DFT results

At the DD-PBE0 on HSE06 geometries level, a vanadium interstitial defect in diamond-cubic Ge (Fd$\bar{3}$m) (at the measured lattice, charge +1, spin 2, about Td symmetry, nucleus: Ge with 4 Ge at 2.45 Å, 4.71 Å from the atom with the most spin, mean of 12 alike) (remark: a mean over unlike nuclei or directions; the isotropic part lacks core polarization) shows an isotropic ⁷³Ge hyperfine constant of -2.02 MHz and a ⁷³Ge anisotropic hf coupling A$_{aniso}$ (A∥ = A$_{iso}$ + 2A_aniso) of -0.01 MHz.

At the r²SCAN on HSE06 geometries level, substitutional iridium on the germanium site in argutite (GeO$_{2}$) (charge +1, spin 1, about D2h symmetry, nucleus: Ge with 6 O at 1.85 to 1.92 Å, 2.94 Å from the atom with the most spin, mean of 2 alike) (remark: the isotropic part lacks core polarization) shows an isotropic ⁷³Ge hyperfine constant of 4.14 MHz and a ⁷³Ge anisotropic hf coupling A$_{aniso}$ (A∥ = A$_{iso}$ + 2A_aniso) of 0.06 MHz.

According to PBEsol on HSE06 geometries, a complex of substitutional gallium on the silicon site and a silicon monovacancy in zinc-blende SiGe (an ordered alloy, charge 0, spin 1/2, about C1 symmetry, nucleus: Ge with 3 Si at 2.40 to 2.41 Å, with the most spin) (remark: the isotropic part lacks core polarization) has an isotropic ⁷³Ge hyperfine constant of -81.4 MHz and a ⁷³Ge anisotropic hf coupling A$_{aniso}$ (A∥ = A$_{iso}$ + 2A_aniso) of -10.7 MHz.